Within MACE-MPA-0 (machine-learned potential), TaLi7O6 (R3) (+1% isotropic strain within the (0001) plane) is found to have a ΔE vs. the undeformed cell of 1.043 meV atom⁻¹ and an average in-plane stress (σxx + σyy)/2 (tensile > 0) of 1.718 GPa.
Ti3GeO8 (Cmmm) (+1.2% isotropic strain within the (010) plane) was studied in MACE-MPA-0 (machine-learned potential), where its ΔE vs. the undeformed cell equals 4.984 meV atom⁻¹ and its average in-plane stress (σxx + σyy)/2 (tensile > 0) equals 6.227 GPa.